Calculated properties

When an O atom (bonded to 3 In and 1 Ga; 3.97 Å from the defect) at interstitial H (charge -1; as a hydroxyl; nearest metals Ga at 2.4 Å, Ga at 2.7 Å, In at 2.7 Å, Ga at 2.8 Å and Ga at 3.1 Å) in amorphous multicomponent oxide with In, Ga and Zn cations in a mole ratio of 2:1:1 is calculated with HSE06 on r2SCAN geometries (remark: such values missed their lab check; a learned potential made the glass; the structure isn't a minimum in HSE06; it may ionize in a larger cell; metals trap two of the electrons, and in HSE06 such forms are almost never as stable as charge +1), the ¹⁷O QCC (C_Q) is 0.64 MHz. When an O atom (bonded to 1 In and 2 Zn; 3.68 Å from the defect) at an O vacancy (charge 0; the missing O was bonded to 1 Ga and 2 Zn; nearest metals Ga at 1.5 Å, Zn at 1.6 Å, Zn at 2.0 Å, Zn at 3.5 Å and Zn at 3.6 Å) in amorphous multicomponent oxide with In, Ga and Zn cations in a mole ratio of 1:1:2 is calculated with LAK on r2SCAN geometries (remark: such values missed their lab check; a learned potential made the glass), the ¹⁷O QCC (C_Q) is 2.28 MHz. When an O atom (bonded to 1 In and 2 Zn; 3.88 Å from the defect) at an O vacancy holding one H (charge +1; as H on metal; the missing O was bonded to 2 In and 2 Zn; nearest metals In at 2.2 Å, Zn at 2.3 Å, Zn at 3.2 Å, In at 3.3 Å and Ga at 3.5 Å) in a-InGaZnO4 (low density, 5.24 g/cc) is calculated with r²SCAN (remark: such values missed their lab check; a learned potential made the glass; includes a lasting rearrangement of the glass), the ¹⁷O QCC (C_Q) is 4.27 MHz and the quadrupolar asymmetry parameter η_Q is 0.06. We ran r²SCAN on an O atom (bonded to 1 In, 1 Ga and 2 Zn; 2.69 Å from the defect) at an O vacancy holding two H (charge +2; as one H on metal and a hydroxyl; the missing O was bonded to 1 In, 1 Ga and 2 Zn; nearest metals Ga at 1.9 Å, Zn at 2.0 Å, Zn at 2.2 Å, In at 3.1 Å and Ga at 3.5 Å) in amorphous In-Ga-Zn oxide (In:Ga:Zn = 1:3:6) (remark: such values missed their lab check; a learned potential made the glass) and found that its ¹⁷O QCC (C_Q) is -3.01 MHz and its quadrupolar asymmetry parameter η_Q is 0.65. We ran HSE06 on r2SCAN geometries on an O atom (bonded to 4 In at 2.12 to 2.22 Å) (the higher in coupling of 2 such) in amorphous-phase In2O3 (defect-free, quenched sample 3) (remark: such values missed their lab check; a learned potential made the glass) and found that its ¹⁷O QCC (C_Q) is 2.09 MHz. When an O atom (bonded to 2 In and 1 Ga at 1.82 to 2.17 Å) in amorphous In-Ga-Zn oxide (In:Ga:Zn = 4:1:1) (defect-free, quenched sample 3) is calculated with HSE06 on r2SCAN geometries (remark: such values missed their lab check; a learned potential made the glass), the ¹⁷O QCC (C_Q) is 5.49 MHz. We ran HSE06 on r2SCAN geometries on an O atom (neighbours In at 2.02 Å (which has 6 O), In at 2.04 Å (5 O), In at 2.06 Å (4 O); 2.4 Å from the defect) at interstitial H (charge -1; as H on metal; nearest metals In at 1.9 Å, In at 2.0 Å, In at 3.2 Å, In at 3.4 Å and In at 3.5 Å) in amorphous In-Ga oxide (In:Ga = 3:1) (remark: such values missed their lab check; a learned potential made the glass; usually not the lowest form at this charge) and found that its ¹⁷O QCC (C_Q) is 5.85 MHz and its quadrupolar asymmetry parameter η_Q is 0.39. When an O atom (neighbours Ga at 1.88 Å (which has 4 O), Ga at 1.98 Å (4 O), Ga at 2.05 Å (5 O), Zn at 2.15 Å (4 O); 3.74 Å from the defect) at an O vacancy holding one H (charge -1; as H on metal; the missing O was bonded to 3 Ga; nearest metals Ga at 1.3 Å, Ga at 2.0 Å, Ga at 2.4 Å, Ga at 3.0 Å and Ga at 3.5 Å) in amorphous gallium zinc oxide with an atomic Ga:Zn ratio of 5:1 is calculated with LAK on r2SCAN geometries (remark: such values missed their lab check; a learned potential made the glass; metals trap two of the electrons, and in HSE06 such forms are almost never as stable as charge +1), the ¹⁷O QCC (C_Q) is 2.12 MHz and the quadrupolar asymmetry parameter η_Q is 0.63. When an O atom (bonded to 1 Ga and 2 Zn at 1.85 to 1.94 Å) in amorphous Ga-Zn oxide (Ga:Zn = 1:1) (defect-free, quenched sample 1) is calculated with r²SCAN (remark: such values missed their lab check; a learned potential made the glass), the ¹⁷O QCC (C_Q) is -4.22 MHz and the quadrupolar asymmetry parameter η_Q is 0.67. We ran HSE06 on r2SCAN geometries on an O atom (bonded to 1 Ga and 3 Zn; 2.68 Å from the defect) at an O vacancy holding two H (charge 0; as two H on metals; the missing O was bonded to 2 Ga and 1 Zn; nearest metals Zn at 1.9 Å, Ga at 1.9 Å, Ga at 2.1 Å, Ga at 3.0 Å and Ga at 3.1 Å) in amorphous multicomponent oxide with In, Ga and Zn cations in a mole ratio of 1:1:4 (remark: such values missed their lab check; a learned potential made the glass; includes a lasting rearrangement of the glass) and found that its ¹⁷O QCC (C_Q) is 1.89 MHz. When an O atom (bonded to 2 In and 2 Zn; 3.60 Å from the defect) at an O vacancy (charge +2; the missing O was bonded to 4 In; nearest metals In at 2.0 Å, In at 2.3 Å, In at 2.4 Å, In at 2.4 Å and Ga at 3.3 Å) in amorphous multicomponent oxide with In, Ga and Zn cations in a mole ratio of 3:1:2 is calculated with LAK on r2SCAN geometries (remark: such values missed their lab check; a learned potential made the glass; includes a lasting rearrangement of the glass), the ¹⁷O QCC (C_Q) is 2.08 MHz. We ran HSE06 on r2SCAN geometries on an O atom (neighbours Ga at 1.90 Å (which has 4 O), In at 2.10 Å (5 O), In at 2.22 Å (5 O), In at 2.32 Å (6 O); 2.71 Å from the defect) at an O vacancy holding one H (charge +1; as H on metal; the missing O was bonded to 3 In; nearest metals In at 2.1 Å, In at 2.3 Å, In at 2.4 Å, In at 2.9 Å and Zn at 3.2 Å) in amorphous In-Ga-Zn oxide (In:Ga:Zn = 10:1:1) (remark: such values missed their lab check; a learned potential made the glass) and found that its ¹⁷O QCC (C_Q) is 3.60 MHz and its quadrupolar asymmetry parameter η_Q is 0.09. We ran HSE06 on r2SCAN geometries on an O atom (bonded to 3 Ga at 1.87 to 2.00 Å) in amorphous In-Ga-Zn oxide (In:Ga:Zn = 1:2:1) (defect-free, quenched sample 3) (remark: such values missed their lab check; a learned potential made the glass) and found that its ¹⁷O QCC (C_Q) is 5.98 MHz. We ran r²SCAN on an O atom (bonded to 1 In, 1 Ga and 2 Zn; 2.59 Å from the defect) at an O vacancy holding one H (charge -1; as H on metal; the missing O was bonded to 1 Ga and 2 Zn; nearest metals In at 1.6 Å, In at 1.8 Å, Zn at 1.9 Å, Zn at 3.5 Å and In at 3.6 Å) in amorphous In-Ga-Zn oxide (In:Ga:Zn = 5:1:3) (remark: such values missed their lab check; a learned potential made the glass; it may ionize in a larger cell; metals trap two of the electrons, and in HSE06 such forms are almost never as stable as charge +1) and found that its ¹⁷O QCC (C_Q) is -2.02 MHz and its quadrupolar asymmetry parameter η_Q is 0.57. When an O atom (bonded to 1 In and 2 Ga; 2.86 Å from the defect) at interstitial H (charge +1; as a hydroxyl; nearest metals Ga at 2.4 Å, In at 2.7 Å, Ga at 2.8 Å, Ga at 3.0 Å and In at 3.2 Å) in amorphous indium gallium oxide with an atomic In:Ga ratio of 2:1 is calculated with LAK on r2SCAN geometries (remark: such values missed their lab check; a learned potential made the glass), the ¹⁷O QCC (C_Q) is 5.37 MHz. We ran r2SCAN with semicore states on an O atom (bonded to 4 In at 2.00 to 2.62 Å) in amorphous multicomponent oxide with In, Ga and Zn cations in a mole ratio of 2:2:1 (defect-free, quenched sample 4) (remark: such values missed their lab check; a learned potential made the glass) and found that its ¹⁷O QCC (C_Q) is 4.33 MHz. We ran LAK on r2SCAN geometries on an O atom (bonded to 1 In and 3 Zn; 3.14 Å from the defect) at interstitial H (charge -1; as H on metal; nearest metals Zn at 1.7 Å, Zn at 1.8 Å, In at 2.8 Å, Zn at 2.9 Å and Zn at 3.1 Å) in amorphous In-Zn oxide (In:Zn = 1:1) (remark: such values missed their lab check; a learned potential made the glass; usually not the lowest form at this charge) and found that its ¹⁷O QCC (C_Q) is 1.62 MHz. We ran HSE06 on r2SCAN geometries on an O atom (bonded to 4 Ga; 2.69 Å from the defect) at interstitial H (charge +1; as a hydroxyl; nearest metals In at 2.4 Å, Ga at 2.5 Å, In at 2.6 Å, Ga at 3.0 Å and Ga at 3.4 Å) in amorphous indium gallium oxide with an atomic In:Ga ratio of 1:5 (remark: such values missed their lab check; a learned potential made the glass) and found that its ¹⁷O QCC (C_Q) is -3.42 MHz. When an O atom (bonded to 3 In and 1 Zn; 3.14 Å from the defect) at an O vacancy holding one H (charge +1; as H on metal; the missing O was bonded to 4 In; nearest metals In at 2.2 Å, In at 2.3 Å, In at 2.5 Å, In at 2.7 Å and Zn at 2.9 Å) in amorphous indium zinc oxide with an atomic In:Zn ratio of 5:1 is calculated with r²SCAN (remark: such values missed their lab check; a learned potential made the glass), the ¹⁷O QCC (C_Q) is 2.52 MHz and the quadrupolar asymmetry parameter η_Q is 0.47. We ran r²SCAN on an O atom (bonded to 1 In and 3 Zn at 2.01 to 2.16 Å) in amorphous In-Zn oxide (In:Zn = 1:3) (defect-free, quenched sample 1) (remark: such values missed their lab check; a learned potential made the glass) and found that its ¹⁷O QCC (C_Q) is 2.01 MHz and its quadrupolar asymmetry parameter η_Q is 0.69.